First-principles data

CdAlSbS (R3m)
functional: r2SCAN+rVV10
density: 4.51 g/cm³
energy above competing phases: 36 meV/atom
cohesive energy: 3.29 eV/atom

Er4Sb3 (I-43d)
functional: r2SCAN+rVV10
volume: 26.3 Å³/atom

Sc2ZnO (R-3m)
functional: r2SCAN meta-GGA
shear modulus: 69 GPa
Young's modulus: 172 GPa

Tl3InS2 (P3m1)
functional: r2SCAN+rVV10
volume: 28.3 Å³/atom

niobium(IV) telluride (NbTe2) (R3m)
functional: r2SCAN+rVV10
exfoliation energy: 22.47 meV/Å²

Mg2AlCr3S8 (R-3m)
functional: r2SCAN meta-GGA
density: 3.08 g/cm³
energy above competing phases: 1 meV/atom
cohesive energy: 4.22 eV/atom

PtBe7Sn8As16 (I-4)
functional: r2SCANh
volume: 22.4 Å³/atom

Ti5Nb2O14 (P42/mnm)
functional: r2SCAN meta-GGA
remark: the magnetic order is undecided
magnetic moment: 0.10 μB/atom

Mg2HgZnSe4 (I-42m)
functional: HSE06 hybrid DFT
calculated least direct gap: 2.14 eV
calculated band gap with spin-orbit coupling: 2.01 eV

PtGa15Ge4Sb8Te4 (Cm)
functional: r2SCAN+rVV10
formation energy: -0.18 eV/atom

Zn8Ga15WO32 (R-3m)
functional: DFT (PBEsol)
remark: the magnetic order is undecided
largest atomic moment: 1.19 μB
magnetisation: 0.05 T
size of the spin polarisation at Fermi level: 89 %
lead of parallel spins over the best other order: 0.0 meV per magnetic atom

K2Zn3Te4 (Ibam), neutral zinc vacancy
functional: r2SCAN+rVV10
change of the net moment by a vacancy: 0.00 μB

Mg2Zr2Ag (I4/mmm)
functional: r2SCAN meta-GGA
formation energy: -0.09 eV/atom

LiCuIn2Te4 (I-4)
functional: r2SCAN+rVV10
density: 5.42 g/cm³
energy above competing phases: 6 meV/atom
cohesive energy: 3.17 eV/atom

Ag4Al3 (Immm), (017) surface
functional: r2SCAN meta-GGA
surface energy: 0.93 J/m2

Ba2TiO4 (P21/c)
functional: r2SCAN meta-GGA
formation energy: -3.30 eV/atom
lab value: formation enthalpy -2233.4 kJ/mol (monoclinic, 298 K)

SrLaCuSe3 (Pnma)
functional: r2SCAN meta-GGA
elongation of the equilibrium shape: 1.21
flatness of the equilibrium shape: 1.16
share of the equilibrium shape on its main form of face: 27 %
mean surface energy of the equilibrium shape: 0.587 J/m²
formation energy of a 5 nm particle: -1.703 eV per atom
sphericity of the equilibrium shape: 0.93

Bi14PdBr16 (P-1)
functional: HSE06 hybrid DFT
calculated band gap: 1.55 eV

NaAl(CO3)F2 (Imma)
functional: HSE06 hybrid DFT
calculated least direct gap: 6.87 eV

BaAl2Te2Se2 (Cccm)
functional: r2SCAN+rVV10
density: 4.45 g/cm³
energy above competing phases: 21 meV/atom
cohesive energy: 4.14 eV/atom

Ca2IrB (R3m)
functional: HSE06 hybrid DFT
calculated band gap: 0.00 eV

CrB-type ZrNi
functional: r2SCAN+rVV10
density: 7.60 g/cm³
energy above competing phases: -65 meV/atom
cohesive energy: 5.90 eV/atom
states at Fermi level: 0.48 per eV per atom
lab value: cohesive energy 5.88 eV per atom (B33 (CrB type))

Ru2Ir (I4/mmm)
functional: r2SCAN meta-GGA
volume: 13.8 Å³/atom

gallium(III) antimonide (GaSb) (P4/nmm)
functional: r2SCAN+rVV10
magnetic moment: 0.00 μB/atom